Calculated properties

Within r²SCAN+rVV10, C7H5Cl5OTi in P-1 is found to have an electron DOS mass m_de of 10 m_e, a N_C (300 K) of 8.1e+20 per cm³, an energy of the next conduction band above the lowest one of 0.00 eV, an effective mass of holes of 9.2 m_e, a hole DOS mass m_dh of 8.5 m_e and a valence-band effective DOS at 300 K of 6.2e+20 per cm³.

K3Ho3ZrSe8 in R-3m was studied in r²SCAN+rVV10, where its electron DOS mass m_de equals 0.80 m_e, its N_C (300 K) equals 1.8e+19 per cm³, its energy of the next conduction band above the lowest one equals 0.10 eV, its effective mass of holes equals 0.66 m_e, its hole DOS mass m_dh equals 1.5 m_e and its valence-band effective DOS at 300 K equals 4.8e+19 per cm³.

Within r²SCAN+rVV10, AgGaI4 in I-4 is found to have an electron DOS mass m_de of 2.5 m_e, a N_C (300 K) of 9.9e+19 per cm³, an energy of the next conduction band above the lowest one of 1.39 eV, an effective mass of holes of 1.4 m_e, a hole DOS mass m_dh of 3.3 m_e and a valence-band effective DOS at 300 K of 1.5e+20 per cm³.

C15H9BrCl2O in P-1 was studied in r²SCAN+rVV10, where its electron DOS mass m_de equals 5.2 m_e, its N_C (300 K) equals 3e+20 per cm³, its energy of the next conduction band above the lowest one equals 0.38 eV, its effective mass of holes equals 11 m_e, its hole DOS mass m_dh equals 6.5 m_e and its valence-band effective DOS at 300 K equals 4.1e+20 per cm³.

Y₂NiCoO₆ (yttrium nickel cobalt oxide) in R-3 was studied in r²SCAN+U, where its electron DOS mass m_de equals 3.2 m_e, its N_C (300 K) equals 1.5e+20 per cm³, its energy separation to the next conduction band of the same spin equals 0.51 eV, its energy offset to the CBM of the other spin channel equals 0.47 eV, its effective mass of holes equals 0.77 m_e and its hole DOS mass m_dh equals 1.6 m_e.

V₂₅O₃₂ (vanadium oxide) in P1 was studied in r²SCAN+U, where its electron DOS mass m_de equals 9.5 m_e, its N_C (300 K) equals 7.3e+20 per cm³, its energy separation to the next conduction band of the same spin equals 0.07 eV, its effective mass of holes equals 50 m_e, its hole DOS mass m_dh equals 13 m_e and its valence-band effective DOS at 300 K equals 1.2e+21 per cm³.

Rb₂STe₂V in P-1 was studied in r²SCAN+rVV10, where its electron DOS mass m_de equals 3.2 m_e, its N_C (300 K) equals 1.4e+20 per cm³, its energy of the next conduction band above the lowest one equals 0.33 eV, its effective mass of holes equals 11 m_e, its hole DOS mass m_dh equals 10 m_e and its valence-band effective DOS at 300 K equals 8.3e+20 per cm³.

Within r²SCAN, SrHfS₃ (strontium hafnium sulfide) in P2₁/m is found to have an electron DOS mass m_de of 1.6 m_e, a N_C (300 K) of 4.9e+19 per cm³, an energy of the next conduction band above the lowest one of 0.44 eV, an effective mass of holes of 1.2 m_e, a hole DOS mass m_dh of 1.9 m_e and a valence-band effective DOS at 300 K of 6.5e+19 per cm³.